With r2SCAN-D4/SMD//B3LYP-D4, we obtain for Ge–Si bond scission in aqueous GeH(OH)₂-SiH₃, a molecular model of SiGe, by H2O with the aid of NH₃ (explicit solvation by 3 further H2O, 1 mol dm⁻³ etchant, by an associative mechanism) (remark: this method missed its lab check; ωB97M-V's barriers for Ge and SiGe are far above those from measured etch rates) a Gibbs energy of activation at 25 °C taken as the largest increase from the reactants or any preceding minimum of 113.2 kJ mol⁻¹ and a log10 of the reaction rate per bond in 1/s from the Eyring equation at 25 °C with 1 M etchant of -7.0.
With DFT-r2SCAN, we obtain for an O atom (bonded to 2 Ga and 1 Zn; to 2 Ga and 2 Zn without the defect; 2.76 Å from the defect) at an O vacancy holding two H (charge 0; as two H on metals; the missing O was bonded to 2 Ga and 2 Zn; nearest metals Ga at 2.2 Å, Ga at 2.4 Å, Zn at 2.5 Å, Zn at 2.6 Å and Ga at 3.6 Å) in amorphous Ga-Zn-O with Ga:Zn = 2:1 (remark: such values missed their lab check; a learned potential made the glass) a ¹⁷O quadrupole coupling C_Q (eQV_zz/h) of -3.52 MHz and an electric-field-gradient (EFG) asymmetry η of 0.58.
Calculations on Rh(CH₂CHCH₂)₃* on O-precovered Rh(211), 7.9 O nm⁻² (cell cross-section 1.78 nm^2) with rev-vdW-DF2 yield a sum of net atomic Bader charges over the adsorbate of 0.34 e, a change in surface work function after adsorption of -0.64 eV and a maximum harmonic vibrational wavenumber of the adsorbate of 3104 cm-1.
Calculations on SiMe3(NMe2) adsorbed on bare Ge(111), with adatoms and rest atoms (2×2) (0.60 intact molecules per nm²) with r2SCAN+rVV10 (remark: this method missed its lab check) yield an E_ads (negative for stable adsorption) of -0.98 eV.
With r2SCAN on HSE06 geometries, we obtain for interstitial Rh in diamond cubic Si (Fd-3m) (charge +1, spin 1, about Td symmetry, nucleus: Si with 4 Si at 2.36 to 2.40 Å and 1 Rh at 2.75 Å, 2.75 Å from the atom with the most spin, mean of 6 alike) (remark: rough, as it's sensitive to the k-mesh; the isotropic part lacks core polarization) a ²⁹Si isotropic hyperfine coupling constant of -3.47 MHz and a b(²⁹Si) (A∥ = a + 2b) of -2.40 MHz.
Calculations on AlH(CH3) adsorbed on Al-terminated Al3Ti(110) precovered with 15.0 F per nm² (1.4 nm² cell) with r2SCAN+rVV10//rev-vdW-DF2 (remark: the same calculation in rev-vdW-DF2 missed its lab check on clean surfaces; the surface itself rearranges; the layer has a lower arrangement that the search missed; may include a further rebuilding of the surface; it binds differently on the clean surface) yield an adsorption energy penalty vs. the clean surface (positive = weaker binding) of 0.01 eV.
Calculations on the band of the skeletal bend at C bonded to two C, Co and N (mixed with the Co-C stretch of C bonded to two C, Co and N; the highest in wavenumber of 3 such; one mode per cell) at the reacting site after the step aniline → NHPh* + H* (aniline dissociates at a bond to H) on bare Co(0001) (0.8 nm² cell) with rev-vdW-DF2 (remark: such values missed their lab check in r2SCAN+rVV10; the product may have lower forms) yield a harmonic vibrational frequency of 623 cm-1.
With DFT-HSE06, we obtain for the point defect K_Mg in Mg₃CdTe₄ (P4̄3m, no. 215) (ordered alloy) (remark: this charge state isn't settled) a nearest-neighbour K–Te distance, charge state 0 of 3.22 Å and a Δr(K) from the lattice site, q = 0 of 0.51 Å.